Computed values

We ran HSE06 on r²SCAN geometries on an O atom (bonded to 2 In, 1 Ga and 1 Zn; 2.90 Å from the defect) at interstitial H (charge +1; as a hydroxyl; nearest metals Zn at 2.3 Å, Zn at 2.3 Å, Zn at 2.6 Å, Zn at 2.6 Å and In at 2.8 Å) in am-InGaZnO4 (remark: such values missed their lab check; a learned potential made the glass) and found that its ¹⁷O C_Q is -2.19 MHz.
We ran DFT (r2SCAN) on an O atom (bonded to 3 In and 1 Zn at 2.03 to 2.31 Å) in amorphous oxide with a metal composition of In:Ga:Zn = 4:1:1 (quenched structure 2, no defects) (remark: such values missed their lab check; a learned potential made the glass) and found that its ¹⁷O C_Q is 2.75 MHz and its electric field gradient asymmetry parameter is 0.56.
We ran DFT (r2SCAN) on an O atom (bonded to 3 In and 1 Ga; 2.87 Å from the defect) at an O vacancy (charge +2; the missing O was bonded to 2 In and 1 Ga; nearest metals In at 2.2 Å, Ga at 2.9 Å, Zn at 3.2 Å, In at 3.4 Å and Ga at 3.8 Å) in amorphous In-Ga-Zn oxide (In:Ga:Zn = 2:1:1) (remark: such values missed their lab check; a learned potential made the glass) and found that its ¹⁷O C_Q is -3.53 MHz and its electric field gradient asymmetry parameter is 0.33.